HSE06 ΔSCF on r2SCAN geometries predicts that a Ga atom (neighbours O at 1.86, 1.86 and 1.89 Å; H at 1.57 Å; nearest metal In at 2.97 Å; 1.57 Å from the defect) at an O vacancy holding one H (charge +1; as H on metal; the missing O was bonded to 2 In and 1 Ga; nearest metals Ga at 1.7 Å, In at 2.1 Å, Zn at 3.3 Å, In at 3.4 Å and In at 3.6 Å) in low-density amorphous InGaZnO$_4$ (4.75 g/cm³) (remark: not checked against measurements; a learned potential made the glass; includes a lasting rearrangement of the glass; without the cell's charged background, about 0.2 eV higher per unit of positive charge) has a Ga 2p XPS binding energy shift vs. the mean over Ga atoms in the defect-free film of -0.12 eV.
LAK ΔSCF on r2SCAN geometries gives a Ga atom (with a share of the trapped electrons; neighbours O at 1.87 and 1.91 Å; H at 1.66 Å; nearest metal Ga at 2.41 Å; 1.66 Å from the defect) at an O vacancy holding one H (charge -1; as H on metal; the missing O was bonded to 4 Ga; nearest metals Ga at 1.9 Å, Ga at 2.1 Å, Ga at 2.2 Å, Ga at 2.3 Å and Ga at 3.2 Å) in amorphous Ga2O3 (remark: not checked against measurements; a learned potential made the glass; metals trap two of the electrons, and in HSE06 such forms are almost never as stable as charge +1; without the cell's charged background, about 0.2 eV higher per unit of positive charge) a Ga 2p XPS binding energy shift vs. the mean over Ga atoms in the defect-free film of -0.49 eV.